First-principles data

| Formula | Case | Method | Remark | In 1s binding energy shift in the initial-state approximation, relative to the In mean in the pristine film [eV] | Initial-state In 1s core-level binding energy shift relative to the same atom in the defect-free structure [eV] |
|---|---|---|---|---|---|
| In₂O₃ in the amorphous state | In atom (bonded to 6 O; to 5 O without the defect; 3.45 Å from the defect) at an O vacancy (charge +2; the missing O was bonded to 3 In; nearest metals In at 2.2 Å, In at 2.3 Å, In at 2.4 Å, In at 3.1 Å and In at 3.2 Å) | r2SCAN | not checked against measurements; a learned potential made the glass; without the cell's charged background, about 0.2 eV higher per unit of positive charge; with the core hole its sign may differ | -0.27 | -0.02 |
| amorphous In-Zn oxide (In:Zn = 5:1) | In atom (bonded to 5 O; 3.86 Å from the defect) at an O vacancy holding two H (charge +2; as one H on metal and a hydroxyl; the missing O was bonded to 3 In; nearest metals In at 2.0 Å, In at 2.3 Å, In at 2.7 Å, Zn at 2.8 Å and In at 3.5 Å) | r2SCAN | not checked against measurements; a learned potential made the glass; without the cell's charged background, about 0.2 eV higher per unit of positive charge; with the core hole its sign may differ | 0.51 | 0.14 |
| amorphous In-Ga-Zn-O (In:Ga:Zn = 4:1:1) | In atom (with a share of the trapped electrons; neighbours O at 2.13, 2.23, 2.25 and 2.53 Å; nearest metal In at 2.96 Å; 1.79 Å from the defect) at an O vacancy (charge 0; the missing O was bonded to 4 In; nearest metals In at 1.8 Å, In at 2.1 Å, In at 2.2 Å, In at 2.8 Å and In at 3.5 Å) | r2SCAN | not checked against measurements; a learned potential made the glass; includes a lasting rearrangement of the glass; with the core hole its sign may differ | 0.56 | 0.06 |
| amorphous In-Ga oxide (In:Ga = 2:1) | In atom (bonded to 5 O; 3.61 Å from the defect) at an O vacancy holding one H (charge -1; as H on metal; the missing O was bonded to 2 In and 1 Ga; nearest metals Ga at 1.9 Å, In at 2.2 Å, In at 2.3 Å, In at 3.0 Å and In at 3.6 Å) | r2SCAN | not checked against measurements; a learned potential made the glass; it may ionize in a larger cell; metals trap two of the electrons, and in HSE06 such forms are almost never as stable as charge +1; includes a lasting rearrangement of the glass; without the cell's charged background, about 0.2 eV higher per unit of positive charge; with the core hole its sign may differ | -0.28 | 0.10 |